Relaxed structures from a DFT study of a free-standing (101) film of 5 cation layers cut from tetragonal (P42/nmc) ZrO2; indexed on a 3.6 × 3.6 × 5.2 Å cell, with 3 NH3 taken up on each face per 45 Å² cell

They can include metastable forms, forms that only their symmetry keeps from distorting, and reference structures, such as a clean host or a free molecule. Many lattices were held, and may come from another functional. Learned potentials proposed many of the starting structures, and made any amorphous part.

A film (18 H, 6 N, 40 O and 20 Zr atoms), relaxed in r2SCAN+rVV10:
84
Lattice="7.1895 0 0 3.5947 6.3247 0 0 0 33.4" pbc="T T F"
H 7.206 5.035 7.002
H 1.694 1.407 7.338
H 6.231 3.722 7.252
H 6.137 1.629 7.382
H 5.179 0.31 7.601
N 6.579 4.584 7.657
H 3.264 1.695 7.795
H 5.755 5.176 7.813
N 2.283 1.848 8.034
N 5.629 1.087 8.071
H 2.096 2.858 8.109
H 7.089 0.153 8.538
O 4.269 6.009 8.96
O 9.066 4.143 9.366
O 3.698 0.091 9.717
O 5.301 3.538 9.696
Zr 7.175 4.388 10.06
Zr 5.244 1.475 10.189
Zr 1.845 1.101 10.265
O 7.302 2.131 10.303
Zr 3.579 4.5 10.374
O 3.396 2.366 10.85
O 5.366 5.64 11.235
O 9.548 6.071 11.196
O 7.553 4.237 12.094
O 5.379 1.87 12.493
O 3.62 4.347 12.517
O 1.695 1.564 12.571
Zr 8.992 5.613 13.11
Zr 3.492 2.412 13.17
Zr 7.157 2.547 13.29
Zr 5.271 5.713 13.274
O 3.607 0.179 13.642
O 7.105 0.267 13.866
O 8.955 3.74 14.131
O 5.665 3.9 14.149
O 3.705 2.339 15.234
O 7.182 2.337 15.363
O 8.955 5.932 15.633
O 5.403 6.013 15.572
Zr 3.59 0.498 16.233
Zr 7.164 0.46 16.194
Zr 5.427 3.63 16.192
Zr 9.019 3.667 16.179
O 3.64 4.52 16.738
O 7.214 4.473 16.824
O 1.873 1.808 17.06
O 5.342 1.773 17.151
O 3.421 0.264 18.273
O 7.245 0.377 18.252
O 9.096 3.866 18.55
O 5.406 3.948 18.667
Zr 1.867 1.623 19.124
Zr 7.316 4.737 19.112
Zr 5.537 1.658 19.225
Zr 3.623 4.835 19.236
O 7.297 2.554 19.781
O 3.674 2.285 19.905
O 9.012 6.076 19.937
O 5.117 6.183 20.208
O 7.174 4.8 21.138
O 3.24 4.427 21.209
O 5.628 1.753 21.603
O 1.772 1.968 21.891
Zr 3.824 2.621 22.136
Zr 9.06 5.872 22.111
Zr 7.256 3.065 22.223
Zr 5.452 6.006 22.184
O 3.67 0.538 22.786
O 5.356 4.018 22.836
O 3.64 6.316 23.057
O 8.446 4.366 23.304
H 2.416 3.561 24.215
H 6.954 1.251 24.325
N 6.953 2.273 24.448
N 3.248 2.947 24.39
H 6.067 2.605 24.808
H 2.98 2.113 24.918
H 3.932 3.493 24.9
H 6.734 6.107 24.903
H 7.692 2.553 25.081
H 5.113 6.114 25.112
N 2.396 0.106 25.523
H 6.094 5.927 26.398

A film (18 H, 6 N, 40 O and 20 Zr atoms), relaxed in r2SCAN+rVV10:
84
Lattice="7.1895 0 0 3.5947 6.3247 0 0 0 32.3" pbc="T T F"
H 3.468 5.305 6.994
H 2.574 3.931 7.121
H 5.113 1.562 7.358
H 2.346 1.66 7.354
N 2.899 4.749 7.622
H 1.566 0.238 7.722
H 6.712 1.78 7.702
H 9.244 5.282 7.897
N 5.768 1.946 8.028
N 2.206 0.947 8.059
H 5.619 2.962 8.192
H 3.125 0.451 8.278
O 7.915 6.044 9.02
O 5.44 4.273 9.291
O 8.857 3.523 9.591
O 0.113 0.171 9.687
Zr 3.543 4.417 10.024
Zr 5.381 1.056 10.221
Zr 1.602 1.542 10.281
O 3.688 2.206 10.275
Zr 7.166 4.592 10.303
O 6.93 2.433 10.827
O 9.045 5.585 11.247
O 5.981 6.142 11.21
O 4.044 4.241 12.03
O 1.745 1.972 12.432
O 5.249 1.547 12.516
O 7.207 4.398 12.521
Zr 7.013 2.447 13.105
Zr 5.381 5.597 13.114
Zr 3.553 2.582 13.241
Zr 8.82 5.754 13.261
O 7.186 0.201 13.608
O 3.47 0.343 13.843
O 5.34 3.718 14.097
O 9.313 3.95 14.106
O 7.235 2.342 15.174
O 3.617 2.382 15.335
O 5.364 5.893 15.523
O 8.956 6.037 15.56
Zr 7.21 0.501 16.132
Zr 9.058 3.651 16.137
Zr 3.521 0.488 16.159
Zr 5.368 3.643 16.165
O 7.219 4.431 16.735
O 3.621 4.574 16.773
O 1.775 1.759 16.964
O 5.352 1.799 17.12
O 3.271 0.193 18.191
O 7.242 0.423 18.2
O 9.11 3.799 18.452
O 5.395 3.941 18.684
Zr 7.354 4.712 19.034
Zr 1.838 1.559 19.058
Zr 5.567 1.693 19.189
Zr 3.604 4.868 19.181
O 7.331 2.594 19.779
O 8.97 6.067 19.774
O 3.648 2.172 19.862
O 4.944 6.222 20.265
O 7.132 4.881 21.048
O 3.007 4.324 21.085
O 5.652 1.708 21.468
O 1.705 1.935 22.014
Zr 3.791 2.599 22.013
Zr 9.011 5.874 21.991
Zr 7.201 3.085 22.072
Zr 5.445 6.048 22.272
O 5.281 3.969 22.606
O 3.726 0.618 22.706
O 3.548 6.193 23.004
O 8.262 4.42 23.273
H 2.268 3.688 24.017
H 6.964 1.18 24.103
N 3.188 3.195 24.235
N 6.815 2.196 24.267
H 6.934 5.181 24.399
H 5.871 2.362 24.593
H 3.828 3.908 24.567
N 6.09 5.714 24.675
H 3.053 2.484 24.943
H 7.47 2.58 24.936
H 2.822 0.208 25.174
H 5.524 5.159 25.306

A film (18 H, 6 N, 40 O and 20 Zr atoms), relaxed in r2SCAN+rVV10:
84
Lattice="7.1895 0 0 3.5947 6.3247 0 0 0 32.3" pbc="T T F"
H 3.577 5.075 6.98
H 2.606 3.758 7.221
H 5.261 1.427 7.313
H 2.506 1.668 7.369
H 1.568 0.334 7.584
N 2.952 4.618 7.632
H 6.83 1.714 7.776
H 9.317 5.206 7.793
N 5.848 1.868 8.01
N 2.015 1.111 8.057
H 5.662 2.878 8.085
H 3.467 0.182 8.518
O 7.837 6.035 8.939
O 5.44 4.163 9.338
O 0.075 0.114 9.699
O 8.872 3.559 9.673
Zr 3.552 4.412 10.035
Zr 5.414 1.121 10.243
Zr 1.621 1.496 10.176
O 3.679 2.154 10.319
Zr 7.142 4.523 10.35
O 6.964 2.393 10.819
O 8.931 5.657 11.212
O 5.929 6.09 11.173
O 3.931 4.269 12.068
O 5.279 1.576 12.535
O 1.745 1.866 12.48
O 7.179 4.37 12.496
Zr 5.381 5.631 13.103
Zr 7.056 2.437 13.15
Zr 3.546 2.565 13.233
Zr 8.842 5.728 13.248
O 7.17 0.176 13.652
O 3.504 0.303 13.835
O 5.322 3.75 14.093
O 9.212 3.897 14.1
O 7.158 2.324 15.206
O 3.601 2.375 15.314
O 5.374 5.904 15.531
O 8.958 6.005 15.582
Zr 7.217 0.472 16.144
Zr 5.376 3.629 16.147
Zr 3.536 0.489 16.173
Zr 9.06 3.658 16.153
O 7.211 4.413 16.753
O 3.627 4.564 16.771
O 1.764 1.763 16.964
O 5.287 1.797 17.141
O 3.242 0.178 18.195
O 7.223 0.423 18.206
O 9.109 3.802 18.463
O 5.384 3.936 18.725
Zr 1.829 1.56 19.059
Zr 7.346 4.708 19.05
Zr 5.555 1.699 19.205
Zr 3.598 4.871 19.202
O 7.328 2.593 19.792
O 8.954 6.07 19.788
O 3.629 2.157 19.882
O 4.925 6.233 20.281
O 2.993 4.323 21.098
O 7.117 4.883 21.063
O 5.639 1.713 21.481
O 1.691 1.937 22.05
Zr 3.777 2.6 22.032
Zr 8.996 5.877 22.006
Zr 7.188 3.087 22.091
Zr 5.43 6.053 22.287
O 5.265 3.973 22.624
O 3.714 0.62 22.72
O 3.532 6.194 23.018
O 8.247 4.426 23.29
H 2.255 3.694 24.032
H 6.946 1.182 24.119
N 6.798 2.198 24.284
N 3.173 3.197 24.253
H 6.919 5.187 24.414
H 5.853 2.364 24.611
H 3.813 3.905 24.592
N 6.076 5.722 24.689
H 3.03 2.484 24.957
H 7.453 2.581 24.953
H 2.808 0.216 25.187
H 5.509 5.168 25.32
